DFT results

KMnPuCl₆ (P3̄1c)
functional: r²SCAN+U
number of 3p electrons per potassium atom in filled states: 6.0
occupied K 3p band center relative to the valence band maximum: -12.68 eV
number of 3d electrons per manganese atom in filled states: 5.2
occupied Mn 3d band center relative to the valence band maximum: -3.37 eV
number of 6d electrons per plutonium atom in filled states: 1.7
number of 5f electrons per plutonium atom in filled states: 5.2